DFT results

crystal; space group; system; functional; remark; m_e* [m_e]
rhombohedral KLuS2 (potassium lutetium sulfide); R-3m; -; TASK; -; 0.54
Ca5B3O9F; Cm; -; r2SCAN; -; 0.59
trigonal ordered Hf0.5Ti1.5SiC3; P3m1; -; r2SCAN; -; 0.75
tetragonal CaNbNO2; I4/mcm; -; PBEsol; -; 0.31
C16H8N2; P-1; at 3 GPa; LDA; -; 1.60
delafossite copper gallium oxide; R-3m; uniaxial [11-20] strain of -0.75%; PBEsol; -; 0.47
triclinic C2H6N10O2; P-1; P = 4.5 GPa; HSE06+D3; doubtful: two programs disagree under rVV10; 2.44
Rb2ZnHgF6; Fm-3m; -; r2SCAN; -; 0.46
rhombohedral Cs4RbCuSb2; R-3m; -; HSE06; -; 0.20
Sc4SSe3Te2; R3m; -; r2SCAN+D3(BJ); -; 0.70
BeAg2SnS4; I-42m; -; PBEsol; doubtful: the gap is so narrow that the bands may be inverted; 0.09
tetragonal Fr2AsOF5; I4mm; P = 3 GPa; r2SCAN+D3(BJ); -; 0.68
monoclinic ordered Ga0.5Al0.5N; Cm; -; GLLB-SC; -; 0.26
orthorhombic ZnAsP; I212121; -; mBEEF; -; 0.23
RaAg2SiTe4; I222; -; r2SCAN; doubtful: the gap is so narrow that the bands may be inverted; 0.35
ZrS3; P21/m; +6.75% shear strain between [001] and [010]; HSE06+D3; -; 0.66
MgIn2SiO6; R-3; on the lattice of MgY2SiO6; r2SCAN+rVV10; -; 0.30
Ge2S3Se; -; sheet; r2SCAN; doubtful; 0.28
orthorhombic Ta2MoO8; Cmm2; -; GLLB-SC; doubtful; 2.48
spinel CdGa2O4; Fd-3m; at 4 GPa; LDA; -; 0.20
tetragonal PbHg2ZnTe4; I-4; -; SG4; -; 0.21
triclinic C3H7PO2; P-1; P = 1 GPa; r2SCAN+D3(BJ); doubtful; 4.52
orthorhombic CH4N2Se; P21212; -; vdW-DF-cx; -; 1.32
La2AlLuO6; Pm; -1% uniaxial strain along [001]; PBEsol; doubtful: the result may have an error that comes from the set-up or the analysis; 0.53
monoclinic C3BrN; P21/m; P = 3 GPa; LDA; -; 0.84
monoclinic PbZn4S2Te3; Cm; fixed CdZn4S2Te3 cell; PBEsol; doubtful; 0.46
triclinic C18H12P4; P-1; P = 3 GPa; rev-vdW-DF2; -; 0.48
cubic aluminum nitride; F-43m; P = 6 GPa; vdW-DF-cx; -; 0.36
cubic Cs2NaYbCl6; Fm-3m; -; r2SCAN; -; 1.21
trigonal Li3LuAs2; P-3m1; -; r2SCAN+SOC; -; 0.33
tetragonal scheelite bismuth vanadate; I41/a; (001)-plane biaxial strain: +1.6%; HSE06; -; 1.12
SbGaO2S; P4mm; -; HSE06; -; 0.33